DFT results

Compound & Symmetry & System & Theory & Result \\
\hline
Nb$_{3}$C$_{2}$I & P$\bar{3}$m1, trigonal & tungsten substituting for niobium (3-fold site), doped with 16.7% tungsten & GGA-PBEsol & density of electronic states g(E) within roughly 0.4 eV on either side of the Fermi level 0.502 states/eV per atom \\
Ni4AuCuSn2 & R-3m & - & GGA-PBE & density of electronic states g(E) within roughly 0.4 eV on either side of the Fermi level 0.505 states/eV per atom \\
ordered Ta$_{0.25}$Nb$_{0.75}$N & Imm2, orthorhombic & - & LAK & density of electronic states g(E) within roughly 0.4 eV on either side of the Fermi level 0.160 states/eV per atom \\
WHfTi$_{2}$O$_{8}$ & P2, monoclinic & - & GGA-PBEsol & density of electronic states g(E) within roughly 0.4 eV on either side of the Fermi level 0.456 states/eV per atom; spin polarisation in the vicinity of the Fermi level 49.24 %; largest single-site spin moment (m$_{max}$) 0.667 Bohr magnetons; mixing enthalpy with respect to C222 WTi$_{3}$O$_{8}$ and C222 WHf$_{3}$O$_{8}$ -8.043 meV atom⁻¹ \\
ZrMoSe$_{4}$ & P$\bar{6}$m2, hexagonal & neutral oxygen at an interstitial site, 24-atom simulation cell & r²SCAN+rVV10 & density of electronic states g(E) within roughly 0.4 eV on either side of the Fermi level 0.104 states/eV per atom \\
IrSi2 & Fm-3m & - & GGA-PBEsol & density of electronic states g(E) within roughly 0.4 eV on either side of the Fermi level 0.382 states/eV per atom \\
VGe3 & Pm-3n & - & r²SCAN & density of electronic states g(E) within roughly 0.4 eV on either side of the Fermi level 0.474 states/eV per atom; spin polarisation in the vicinity of the Fermi level -14.07 %; largest single-site spin moment (m$_{max}$) 1.685 Bohr magnetons \\
Ti2AlN & P63/mmc & Zn substituting for Al, 1 in 8 & r²SCAN & density of electronic states g(E) within roughly 0.4 eV on either side of the Fermi level 0.433 states/eV per atom \\
monoclinic Ti$_{2}$WNbO$_{8}$ & Cm & neutral interstitial fluorine (F$_\text{i}$), 36-atom cell & GGA-PBE & density of electronic states g(E) within roughly 0.4 eV on either side of the Fermi level 0.122 states/eV per atom \\
ordered W$_{0.5}$Mo$_{0.5}$Co$_{3}$ & P$\bar{6}$m2, hexagonal & nickel substituting for cobalt (site 1 of 2), doped with 16.7% nickel & DFT-LDA & density of electronic states g(E) within roughly 0.4 eV on either side of the Fermi level 0.962 states/eV per atom; net magnetic moment of the simulation cell (spin only) 0.009 Bohr magnetons; largest single-site spin moment (m$_{max}$) 0.004 Bohr magnetons \\
Mg5In & P-62m & neutral In-on-Mg antisite (next to 2 In and 10 Mg), 36-atom cell & GGA-PBE & density of electronic states g(E) within roughly 0.4 eV on either side of the Fermi level 0.358 states/eV per atom \\
Li & R$\bar{3}$m, rhombohedral & - & PW91 & density of electronic states g(E) within roughly 0.4 eV on either side of the Fermi level 0.481 states/eV per atom \\
Ba$_{3}$LaAs$_{2}$ & C2/m, monoclinic & lead substituting for arsenic, 1-in-10 replacement & GGA-PBE & density of electronic states g(E) within roughly 0.4 eV on either side of the Fermi level 0.721 states/eV per atom \\
CSi$_{7}$ & Amm2, orthorhombic & neutral antisite silicon on the carbon sublattice, 32-atom simulation cell & r²SCAN & density of electronic states g(E) within roughly 0.4 eV on either side of the Fermi level 0.056 states/eV per atom \\
Co$_{2}$NiSi$_{6}$ & P$\bar{3}$m1, trigonal & neutral nickel vacancy, 36-atom simulation cell & DFT-LDA & density of electronic states g(E) within roughly 0.4 eV on either side of the Fermi level 0.254 states/eV per atom \\
SrAl4 & I4/mmm & - & GGA-PBE & density of electronic states g(E) within roughly 0.4 eV on either side of the Fermi level 0.289 states/eV per atom \\